HISS run on wurtzite gallium mononitride [P63mc], Sc replacing Ga next to a Ga-site vacancy, net spin 2 μB at charge +1 and 3 μB at charge 0 (remark: may be a broken-symmetry spin state; the spin is unsure; the pair isn't bound at some charges; such values missed their lab check) finished: vertical emission energy for radiative electron capture at charge state +1 = 2.35 eV, optical ionization energy (vertical) for electron detrapping from charge 0 = 3.63 eV, vertical emission energy for radiative hole capture at charge state 0 = 0.43 eV, vertical excitation energy from the VBM to the defect level, initial charge state +1 = 1.71 eV
DD-r²SCAN run on alpha-Al2O3 [R-3c], Se on O's site, net spin 0 μB at charge +2 and 1 μB at charge +1 (remark: one charge is never the lowest (negative U); a lower electronic state was found; such values missed their lab check) finished: vertical emission energy for radiative electron capture at charge state +2 = 3.95 eV, optical ionization energy (vertical) for electron detrapping from charge +1 = 9.37 eV, vertical emission energy for radiative hole capture at charge state +1 = 0.77 eV, vertical excitation energy from the VBM to the defect level, initial charge state +2 = 6.20 eV
DD-r²SCAN run on monoclinic HfO2 [P21/c], Mo on Hf's site, net spin 1 μB at charge +1 and 2 μB at charge 0 (remark: such values missed their lab check) finished: vertical emission energy for radiative electron capture at charge state +1 = 2.63 eV, optical ionization energy (vertical) for electron detrapping from charge 0 = 4.72 eV
DFT (r2SCAN) run on HfSiO4 [I41/amd], vacancy of Hf, net spin 1 μB at charge -1 and 0 μB at charge -2 (remark: one charge is never the lowest (negative U); such energies were too low in their lab check) finished: vertical emission energy for radiative electron capture at charge state -1 = 4.31 eV, vertical excitation energy from the VBM to the defect level, initial charge state -1 = 1.68 eV